DFT results

At the rev-vdW-DF2 level, the surface reaction SiCl<sub>2</sub>OH_ads → SiCl<sub>2</sub>_ads + OH_ads on tetragonal MoSi<sub>2</sub>(112), Si termination (remark: this method missed its lab check) shows a transition-state energy relative to the adsorbed reactant of 0.06 eV.

According to rev-vdW-DF2, Ti(C<sub>6</sub>H<sub>6</sub>)<sub>2</sub>* → Ti(C<sub>6</sub>H<sub>6</sub>)* + C<sub>6</sub>H<sub>6</sub>* on Al-terminated γ-TiAl(110) (remark: this method missed its lab check; the saddle is mainly another motion than the bond's breaking) has a transition-state energy relative to the adsorbed reactant of 1.10 eV and a saddle-point energy with respect to the gaseous reactant of 0.38 eV.

According to optB88-vdW//rev-vdW-DF2, CH<sub>2</sub>CHC* dissociation to CHCHC* + H* at the (0001) surface of ruthenium (remark: the same calculation in rev-vdW-DF2 missed its lab check) has a transition-state energy relative to the adsorbed reactant of 0.38 eV.

According to RPBE//rev-vdW-DF2, the reaction Ir(acac)(CO)2* → Ir(CH3C(O)CC(CH3)O)(CO)2* + H* on Ir(111) precovered with 5.0 O per nm² (1.61 nm² cell, acac: acetylacetonate) has a transition-state energy relative to the adsorbed reactant of 1.89 eV, a transition-state energy relative to the separately adsorbed products of 1.74 eV and a saddle-point energy with respect to the gaseous reactant of 1.58 eV.

At the r2SCAN+rVV10//rev-vdW-DF2 level, the reaction SiBr2Cl* → SiBr2* + Cl* on Si-terminated C54-TiSi2(111) (remark: the same calculation in rev-vdW-DF2 missed its lab check) shows a transition-state energy relative to the adsorbed reactant of 0.24 eV.

According to r2SCAN+rVV10//rev-vdW-DF2, the reaction MoH(NH3)Cp2* → MoH(NH2)Cp2* + H* on Mo/N-terminated β-Mo2N(001) (remark: the same calculation in rev-vdW-DF2 missed its lab check) has a transition-state energy relative to the adsorbed reactant of 1.34 eV.

At the rev-vdW-DF2 level, the reaction SiN(CH3)2* → N(CH3)2* + Si* on Ni-terminated δ-Ni2Si(100) (axes b < a < c) (remark: this method missed its lab check) shows a transition-state energy relative to the adsorbed reactant of 0.84 eV.

At the rev-vdW-DF2 level, N loss from CH<sub>3</sub>N* to give CH<sub>3</sub>* and N* on N/Ti-terminated TiN(100) (remark: this method missed its lab check) shows a transition-state energy relative to the adsorbed reactant of 2.54 eV.

According to RPBE//rev-vdW-DF2, CH<sub>3</sub>I* dissociation to CH<sub>3</sub>* + I* at the (111) surface of copper (remark: the reactant is unbound in this method, so this means little) has a transition-state energy relative to the adsorbed reactant of 0.76 eV.

At the rev-vdW-DF2 level, the reaction Co(EtCp)2* → Co(cyclo[C(CHCH3)CHCHCHCH])(EtCp)* + H* on Co(0001) (remark: this method missed its lab check) shows a transition-state energy relative to the adsorbed reactant of 0.67 eV and a saddle-point energy with respect to the gaseous reactant of -1.16 eV.

At the optB88-vdW//rev-vdW-DF2 level, surface decomposition of CH<sub>2</sub>N* to HCN* + H* on the Si termination of Mo<sub>5</sub>Si<sub>3</sub>(110) (remark: the same calculation in rev-vdW-DF2 missed its lab check; the barrier may be too low, as DFT didn't follow the whole path) shows a transition-state energy relative to the adsorbed reactant of 1.18 eV.

According to optB88-vdW//rev-vdW-DF2, Rh(CH<sub>2</sub>CHCH<sub>2</sub>)<sub>2</sub>* dissociation to Rh(CH<sub>2</sub>CHCH<sub>2</sub>)(CH<sub>2</sub>CHCH)* + H* at the (211) surface of rhodium (remark: the same calculation in rev-vdW-DF2 missed its lab check) has a transition-state energy relative to the adsorbed reactant of 0.57 eV.

At the RPBE//rev-vdW-DF2 level, the reaction MoH2(EtCp)2* → MoH2(EtCp)* + (EtCp)* on Mo(110) (remark: it probably has a faster way to split) shows a transition-state energy relative to the adsorbed reactant of 0.42 eV and a saddle-point energy with respect to the gaseous reactant of -1.75 eV.

According to RPBE//rev-vdW-DF2, the reaction NbCp2* → Nb(cyclo[CCHCHCHCH])(Cp)* + H* on Si-terminated NbSi2(10-12) has a transition-state energy relative to the adsorbed reactant of 0.14 eV.

According to RPBE//rev-vdW-DF2, the decomposition of adsorbed SiCl<sub>3</sub>OC(CH<sub>3</sub>)(CHC(CH<sub>3</sub>)(O)) to adsorbed SiCl<sub>2</sub>OC(CH<sub>3</sub>)(CHC(CH<sub>3</sub>)(O)) and an adsorbed chlorine atom on the silicon-terminated (011) surface of PtSi (indexed with b < a < c) (remark: a lower, chelated state may have been missed) has a transition-state energy relative to the adsorbed reactant of 1.18 eV.

At the r2SCAN+rVV10//rev-vdW-DF2 level, the reaction AlBr2* → AlBr* + Br* on Al/Sc-terminated Al3Sc(111) (remark: the same calculation in rev-vdW-DF2 missed its lab check) shows a transition-state energy relative to the adsorbed reactant of 0.12 eV.

According to optB88-vdW//rev-vdW-DF2, the reaction cyclo[C(CC)CCHCHCH]* → cyclo[CCCHCHCH]* + C2* on Al/Ir-terminated IrAl(110) (remark: the same calculation in rev-vdW-DF2 missed its lab check; a much lower path may exist) has a transition-state energy relative to the adsorbed reactant of 1.62 eV.

At the optB88-vdW//rev-vdW-DF2 level, the reaction Hf(N(CH3)2)(NH)* → Hf(N(CH3)2)* + NH* on Hf/N-terminated HfN(100) (remark: the same calculation in rev-vdW-DF2 missed its lab check; the program warned about an electronic state) shows a transition-state energy relative to the adsorbed reactant of 2.35 eV.

At the optB88-vdW//rev-vdW-DF2 level, the reaction CH3CH2C* → CH3CHC* + H* on Al-terminated θ-CuAl2(001) (remark: the same calculation in rev-vdW-DF2 missed its lab check; the surface itself rearranges) shows a transition-state energy relative to the adsorbed reactant of 1.13 eV.

According to RPBE//rev-vdW-DF2, the reaction Ru(acac)2(CO)2* → Ru(acac)2(CO)* + CO* on Al-terminated RuAl(100) (acac: acetylacetonate) (remark: the barrier may be far too high, as the path may not begin at the reactant's lowest pose) has a transition-state energy relative to the adsorbed reactant of 1.83 eV and a saddle-point energy with respect to the gaseous reactant of 0.29 eV.

According to rev-vdW-DF2, splitting of CH<sub>3</sub>NCCH<sub>2</sub>* into CH<sub>3</sub>N* + CH<sub>2</sub>C* on the mixed aluminum/nickel-terminated NiAl(110) surface (remark: this method missed its lab check) has a transition-state energy relative to the adsorbed reactant of 1.17 eV and a saddle-point energy with respect to the gaseous reactant of -0.76 eV.

According to optB88-vdW//rev-vdW-DF2, the reaction SiCH3* → CH3* + Si* on Si-terminated ZrSi2(021) (axes c < a < b) (remark: the same calculation in rev-vdW-DF2 missed its lab check) has a transition-state energy relative to the adsorbed reactant of 1.65 eV.

At the optB88-vdW//rev-vdW-DF2 level, Ta((CH<sub>3</sub>)<sub>3</sub>CNH)(NH<sub>3</sub>)* dissociation to Ta(NH<sub>3</sub>)* + (CH<sub>3</sub>)<sub>3</sub>CNH* on ε-TaN(10-11) (N-terminated) (remark: the same calculation in rev-vdW-DF2 missed its lab check) shows a transition-state energy relative to the adsorbed reactant of 0.90 eV.

According to rev-vdW-DF2, bond cleavage in adsorbed AlH(N(CH<sub>3</sub>)<sub>2</sub>) yielding the adsorbates AlH and N(CH<sub>3</sub>)<sub>2</sub> on aluminum-terminated Al<sub>3</sub>Ta(110) (remark: this method missed its lab check) has a transition-state energy relative to the adsorbed reactant of 0.98 eV.

At the rev-vdW-DF2 level, C<sub>2</sub>H<sub>6</sub>* dissociation to C<sub>2</sub>H<sub>5</sub>* + H* at the (111) surface of platinum (remark: this method missed its lab check) shows a transition-state energy relative to the adsorbed reactant of 0.59 eV and a saddle-point energy with respect to the gaseous reactant of 0.30 eV.

According to rev-vdW-DF2, the reaction CoCp(CO)2* → Co(cyclo[CCHCHCHCH])(CO)2* + H* on Si-terminated CoSi2(111) precovered with 16.1 Si per nm² (1.49 nm² cell) (remark: this method missed its lab check on clean surfaces' barriers; the barrier may be too high, as the path starts above the reactants' lowest state; the barrier may be too low, as DFT didn't follow the whole path) has a transition-state energy relative to the adsorbed reactant of 0.91 eV and a saddle-point energy with respect to the gaseous reactant of 0.05 eV.

At the optB88-vdW//rev-vdW-DF2 level, the reaction SiOCH(CH2N(CH3)2)(CH3)* → dmap* + Si* on Ni/Si-terminated NiSi(010) (axes b < a < c) (dmap: 1-dimethylamino-2-propoxide) (remark: the same calculation in rev-vdW-DF2 missed its lab check) shows a transition-state energy relative to the adsorbed reactant of 0.81 eV.

At the r2SCAN+rVV10//rev-vdW-DF2 level, the elementary step SiOCH<sub>3</sub>* → CH<sub>3</sub>O* + Si* on the Si-terminated (10-12) surface of TaSi<sub>2</sub> (remark: the same calculation in rev-vdW-DF2 missed its lab check) shows a transition-state energy relative to the adsorbed reactant of 0.89 eV.

At the rev-vdW-DF2 level, the reaction CHCCHCHC* → CCHCHC* + CH* on Ni(111) (remark: this method missed its lab check) shows a transition-state energy relative to the adsorbed reactant of 1.11 eV.

According to RPBE//rev-vdW-DF2, the reaction Al(CH2CHCH2)Cl* → AlCl* + CH2CHCH2* on Al/Rh-terminated RhAl(110) has a transition-state energy relative to the adsorbed reactant of 0.36 eV.

According to rev-vdW-DF2, the CH<sub>3</sub>CH(CH<sub>3</sub>)CH(CH<sub>3</sub>)CH<sub>3</sub>* → CH<sub>3</sub>CH(CH<sub>3</sub>)C(CH<sub>3</sub>)CH<sub>3</sub>* + H* step on ruthenium/silicon-terminated CsCl-type RuSi(110) (remark: this method missed its lab check; the barrier may be too low, as DFT didn't follow the whole path) has a transition-state energy relative to the adsorbed reactant of 1.37 eV and a saddle-point energy with respect to the gaseous reactant of 0.77 eV.

According to RPBE//rev-vdW-DF2, the reaction cyclo[CCCCHCH]* → CCHCHCC* on Sc/Si-terminated ScSi(010) (axes c < a < b) has a transition-state energy relative to the adsorbed reactant of 1.13 eV.